Calculated properties

According to r2SCAN, wurtzite-type GaN with calcium substituted on 4.17% and tin on 4.17% of the cation sites (zero pressure, one Ga44Ca2Sn2N48 SQS) (remark: not checked against measurements) has an ε⊥(0) relative to c at fixed strain of 9.93 and a static k value along c at fixed strain of 11.08. At the r2SCAN+rVV10 level, wurtzite-type GaN with calcium substituted on 8.33% and niobium on 4.17% of the cation sites (zero pressure, one Ga42Ca4Nb2N48 SQS) (remark: not checked against measurements) shows an ε⊥(0) relative to c at fixed strain of 10.38 and a static k value along c at fixed strain of 11.61.